Simulation summary

HfNbPd (space group P4/nmm, no. 129) / MACE-MPA-0 (machine-learned potential) / lowest optical phonon at the zone centre (negative if imaginary) 62.20 cm⁻¹